DFT results

DFT (r2SCAN) gives a Zn atom (bonded to 5 O; to 6 O without the defect; 2.55 Å from the defect) at an O vacancy with one H 3.7 Å away (charge -1; as H on metal; the missing O was bonded to 4 In; the metals nearest to the vacant site are Ga at 1.7 Å, In at 1.7 Å, In at 1.8 Å, In at 3.2 Å and Zn at 3.6 Å) in amorphous In-Ga-Zn oxide (In:Ga:Zn = 4:1:1) (remark: not checked against measurements; a learned potential made the glass; it may ionize in a larger cell; metals trap two of the electrons, and in HSE06 such forms are almost never as stable as charge +1; without the cell's charged background, about 0.2 eV higher per unit of positive charge; with the core hole its sign may differ) an initial-state zinc 1s core-electron binding energy minus its mean value in the film without defects of -0.34 eV and a Zn 1s binding energy shift in the initial-state approximation, relative to the same atom without the defect of -0.06 eV.

rev-vdW-DF2//r2SCAN+rVV10 predicts that the reaction Mg* + 2 F* + 2 NH3(g) → Mg vacancy + Mg(NH2)2(g) + 2 HF(g) at a top Mg atom (originally bonded to 5 F) on MgF₂ (110) (periodic surface cell, 1.58 nm² in area) (remark: r2SCAN+rVV10 missed its lab check on which materials etch) has a ΔE_overall per atom removed of 8.04 eV.

HSE06 on r2SCAN geometries gives a Zn atom (bonded to 4 O at 1.84 to 2.17 Å) in amorphous gallium zinc oxide with an atomic Ga:Zn ratio of 1:2 (quenched sample no. 3, free of defects) (remark: such values missed their lab check; a learned potential made the glass) a C_Q(⁶⁷Zn) of -29.8 MHz.

rev-vdW-DF2//r2SCAN+rVV10 predicts that the reaction AsH2C(CH3)3(g) → AsH2* + C(CH3)3* (dissociative adsorption; AsH2 goes to the As atom and C(CH3)3 to the Al atom) at two bonded surface atoms (bare Al and bare As) on clean AlAs (110) facet (slab model with a 1.36 nm² lateral cell) (remark: not checked against measurements) has an adsorption energy of the reactant before it reacts (negative values mean binding) of -1.00 eV and a reaction energy ΔE, separated reactants → product of -0.81 eV.

rev-vdW-DF2 gives an ordered monolayer of the phosphonic acid C6H6F9O3P (R-PO(OH)2 → RPO3H* + ½ H2, R = 1H,1H,2H,2H-perfluorohexyl) on bare (110)-oriented RuAl surface (molecular coverage 3.19 nm⁻², 2 per periodic cell) (remark: r2SCAN+rVV10's magnetism here may be an artefact) a number of gauche defects in the tails of 0 per cell, a number of adsorbate–surface bonds averaged over the molecules of 2 per molecule, a mean O_ads–Ru_surf bond length of 2.21 angstrom and a mean O_ads–Al_surf bond length of 1.91 angstrom.

HSE06 on r2SCAN geometries predicts that Si-doped AlAs (F-43m, 3.4×10²⁰ cm⁻³, 1.56% of Al sites substituted) (periodic neutral impurities, r2SCAN lattice of the undoped host, spin-orbit coupling neglected) (remark: not checked against measurements) has a number of conduction-band electrons per donor of 1 and a computed undoped band-gap energy Eg0 of 2.086 eV.

r2SCAN+rVV10//rev-vdW-DF2 predicts that the reaction Ti(CH3)Cl3* + H* → TiCl3* + CH4* on Si-terminated C54-TiSi2(111) precovered with 17.6 H per nm² (1.36 nm² cell) (remark: the same calculation in rev-vdW-DF2 missed its lab check on clean surfaces' barriers; the layer has a lower arrangement that the search missed; the barrier may be far too high, as the path may not begin at the reactant's lowest pose; the surface itself rearranges; the layer rearranges into a higher form than its reference, and a lower one may exist; the search may have missed a lower arrangement of the layer; may include a further rebuilding of the surface) has a change in transition-state energy from the clean surface, with both energies relative to the gas of 0.86 eV.

DD-r2SCAN gives a nearest-neighbor C_{Si}–Al_{Si} pair in α-quartz SiO₂ [P3₂21] (total magnetic moment 2 μB for q = +1 and 1 μB for q = 0) (remark: such values missed their lab check) an energy released on relaxing charge state +1 from the equilibrium geometry of charge state 0 to its own of 1.51 eV, a Huang-Rhys parameter for charge state +1, from the relaxed geometry of charge state 0 of 30, an effective harmonic phonon energy of the q = +1 potential energy curve in the +1/0 configuration coordinate diagram of 43 meV, an energy released on relaxing charge state 0 from the equilibrium geometry of charge state +1 to its own of 1.85 eV, a Huang-Rhys parameter for charge state 0, from the relaxed geometry of charge state +1 of 31 and an effective harmonic phonon energy of the q = 0 potential energy curve in the +1/0 configuration coordinate diagram of 54 meV.

rev-vdW-DF2 predicts that Al(CH3)3 adsorbed on Mo(321) precovered with 7.2 Cl per nm² (1.11 nm² cell) (remark: an adsorbed state may be short-lived) has a q_Bader(ads) of -0.10 e, an adsorption-induced work function change of -0.22 eV and a highest harmonic wavenumber of the adsorbate of 3045 cm-1.

RPBE on r2SCAN+rVV10 geometries predicts that the Au/o-Hf₀.₅Zr₀.₅O₂/Au stack in short circuit ((001)-oriented Pca2_1 film, (110)-oriented metal) (ferroelectric: ordered alloy, 8 cation layers, single domain, electrodes: FCC Au strained to the ferroelectric, interfaces: abrupt, polarization reference: cubic fluorite) (remark: the same calculation in r2SCAN+rVV10 missed its lab check; the electrode is strained by up to 6.0%; an electrode reconstructed; includes any change in the interface's bonding) has an electron barrier with polarization pointing away from the electrode minus that with it pointing toward the electrode of -0.07 eV.

HSE06 on r2SCAN geometries predicts that an O atom (neighbours Ga at 1.85 Å (which has 4 O), Zn at 2.02 Å (4 O), Ga at 2.15 Å (6 O), In at 2.17 Å (5 O); 3.77 Å from the defect) at an O vacancy (charge +2; the missing O was bonded to 1 In, 2 Ga and 1 Zn; nearest metals In at 2.0 Å, Ga at 2.0 Å, Zn at 2.2 Å, Ga at 2.4 Å and Ga at 3.4 Å) in amorphous In-Ga-Zn oxide (In:Ga:Zn = 2:3:1) (remark: such values missed their lab check; a learned potential made the glass; includes a lasting rearrangement of the glass) has a ¹⁷O quadrupole coupling constant (C_Q) of -2.37 MHz and an EFG asymmetry parameter η of 0.15.

r2SCAN+rVV10 gives a Br atom (bonded to Hf, and to Co of the surface; one of 2 alike) of intact adsorbed HfBr4 on Co(0001) (clean surface) (coverage 1.19 × 10¹⁴ cm⁻²) a r(Br-Hf) of 2.62 angstrom, a d(Br–Co_surf) of 2.63 angstrom and a height z (z = 0 at the top heavy atom of the adsorbate-free surface) of 2.8 angstrom.

harmonic transition-state theory on optB88-vdW//rev-vdW-DF2 predicts that the reaction SiI2* → SiI* + I* on Si/Ti-terminated Ti5Si3(0001) (remark: the same calculation in rev-vdW-DF2 missed its lab check on barriers; the program warned about an electronic state; further bonds break past the saddle) has a log10 kf(200 °C) in s⁻¹ of 2.5, a log10 kf(300 °C) in s⁻¹ of 4.3, a log10 kf(400 °C) in s⁻¹ of 5.6, a base-10 logarithm of the per-site reverse rate constant in s⁻¹ at 300 °C and unit coverages of -3.8 and a log10 of the reaction probability per gas-surface collision at 300 °C of 0.0.

harmonic transition-state theory on r2SCAN+rVV10//rev-vdW-DF2 gives the reaction BH2OC(CH3)(CHC(CH3)(O))* → BHOC(CH3)(CHC(CH3)(O))* + H* on Ir(111) (remark: the same calculation in rev-vdW-DF2 missed its lab check on barriers; a lower, chelated state may have been missed; the barrier may be far too high, as the path may not begin at the reactant's lowest pose; an earlier saddle may be higher) a log10 kf(200 °C) in s⁻¹ of 8.1, a log10 kf(300 °C) in s⁻¹ of 9.0 and a log10 kf(400 °C) in s⁻¹ of 9.6.

DFT (r2SCAN) gives a Ga atom (bonded to 4 O; 3.31 Å from the defect) at an O vacancy holding two H (charge 0; as two H on metals; the missing O was bonded to 4 In; nearest metals In at 2.1 Å, In at 2.2 Å, In at 2.4 Å, In at 2.6 Å and In at 3.8 Å) in amorphous InGaZnO_x (In/Ga/Zn molar ratio 3/1/1) (remark: such values missed their lab check; a learned potential made the glass; the structure isn't a minimum in HSE06; the sign means little, as η is near 1) a nuclear quadrupole coupling constant C_Q of ⁷¹Ga of 13.0 MHz and an EFG asymmetry parameter η of 0.90.

r2SCAN+rVV10 gives a shorted capacitor of polar (Pca21) HfO2 (001) between Ti-ended TiN(111) electrodes (8 cation planes thick, rock-salt TiN strained to fit the film, abrupt single-domain model, polarization counted from cubic fluorite, with 1/2 O added for each outermost cation at its top interface, polarized away from the top interface) (remark: not checked against measurements) an electron barrier shift ΔΦe at the upper interface (nonstoichiometric minus stoichiometric) of -0.16 eV.